Mo12PtSi3 [#47]; HISS; density of states within about 0.4 eV of the Fermi energy 0.382 states/eV per atom
CuNbO3 [#2]; GGA-PBEsol; θD from the mean sound velocity 330.6 K
RbNbOBr4 [C2], Ba substituting for Rb, 1 in 4; r²SCAN+rVV10; substitution energy E_sub -2.13 eV
Co5Se8 [#216]; GGA-PBEsol; cell volume per atom 17.3 Å³/atom
BaMg2PtSi [#107], point defect V_Pt[0], cell size N_atoms = 25; r²SCAN; largest displacement magnitude among host-lattice atoms 0.283 Å
AlZn3 [#139], point defect Ge_Al, sublattice concentration 1/8; LDA; density of states within about 0.4 eV of the Fermi energy 0.317 states/eV per atom
ordered MnP0.5As0.5(010) slab [#31], 10.6 Å thick film; LDA (remark: doubtful: it includes the strain energy of another functional's geometry); surface energy γ 2.40 J m⁻²
CMg2Y6(001) slab [#12], 11.4 Å thick film; PET-MAD-S 1.6 (machine-learned potential) (remark: doubtful); surface energy γ 0.95 J m⁻²
ordered Cs0.5Rb0.5BrF [#107], point defect Ba_Rb, sublattice concentration 1/5; WC; cell spin magnetic moment 1 μB; largest atomic spin magnetic moment 0.324 μB
Mg3Si2(100) slab [#96], 5.2 Å thick film; GGA-PBEsol; density of states within about 0.2 eV of the Fermi energy 0.329 states/eV per atom
Bi3Te4 [Cmmm]; MVS; density of states within about 0.4 eV of the Fermi energy 0.384 states/eV per atom
ZnLaSn [I4/mmm]; r²SCAN; cell volume per atom 26.5 Å³/atom
Ba3NiO4 [#167]; PBEsol+DMFT; long-time d-shell moment in the paramagnet (maximum over sites) 1.882 μB; maximum equal-time d-shell moment 1.927 μB
LiLaC2O6 [C2/c], neutral Li-on-La antisite, 40-atom cell; r²SCAN; cell spin magnetic moment 2 μB; largest atomic spin magnetic moment 0.199 μB
Fe3RuTa2(10-10) slab [#194], 8.2 Å thick film; r²SCAN; mean nearest-neighbor separation 2.513 Å; slab thickness between the outermost nuclei 7.256 Å; min. internuclear distance 2.279 Å
Ge2Bi2S2Te3 [Cm]; rev-vdW-DF2; cell volume per atom 28.6 Å³/atom